According to r2SCAN, Ca₅O₁₅Ta₄ (space group P3̄c1) has a hole effective mass in the ab plane of 8.6 m_e and a hole eff. mass (c direction) of 12 m_e.

According to r2SCAN, BaBiO₅V (space group P1̄) has a hole effective mass m_h* at 11° from [001] of 1.5 m_e, a hole effective mass m_h* at 22° from the (100) normal of 3.9 m_e and an effective mass of holes at an angle of 14° to [11̄0] of 4.7 m_e.

According to r2SCAN, GdO₃Sc (space group Imma) has an a-axis hole mass m_h,a of 0.70 m_e, a hole eff. mass (c direction) of 1.6 m_e and a hole effective mass along the b axis of 2.8 m_e.

At the r2SCAN+rVV10 level, W3MoTe2Se6 (space group P-6m2) shows a hole effective mass in the ab plane of 0.61 m_e.